compound & symmetry & case & experiment & theory & remark & v$_t$ (polycrystal) [km/s] & Debye temperature from elastic constants [K] \\
\hline
Sc$_2$AlN$_3$ & #12 & - & - & DFT-PBE & - & 6.108 & 913.2 \\
SiGe & #51 & - & - & DFT-PBE & - & 3.795 & 444.6 \\
GeSi$_4$C$_5$ & #82 & - & - & DFT-PBEsol & - & 6.840 & 1020 \\
In$_2$AlP$_2$As & #156 & - & - & PBE+D4 & - & 2.779 & 316.4 \\
WO3 & Pm-3m & - & WO3 (phase not stated): Debye temperature 380 K (1 to 55 K, calorimetric, heat capacity) & DFT-PBE & - & 4.293 & 588.9 \\
Sn$_2$GeSiO$_8$ & #10 & - & - & r2SCAN+D3(BJ) & - & 4.514 & 690.6 \\
Ge$_6$SeTe$_5$ & #8 & - & - & DFT (LDA) & - & 2.290 & 256.4 \\
PbCd$_2$S$_3$ & #9 & Cc atomic arrangement & - & DFT-PBE & - & 1.198 & 131.2 \\
SiSn & #12 & - & - & DFT-r2SCAN & - & 3.054 & 335.8 \\
fcc iron & #225 & - & Fe (cubic): transverse speed of sound 3.23 km/s (0 K); Fe (phase not stated): Debye temperature 453 K (32 to 95 K, calorimetric, fit over the temperature range) & DFT-PBE & not the ground state & 4.044 & 605.9 \\
tantalum nitride & #187 & - & - & DFT-r2SCAN & - & 4.144 & 617.6 \\
SnSi13 & R3 & - & - & DFT-r2SCAN & - & 4.838 & 577.3 \\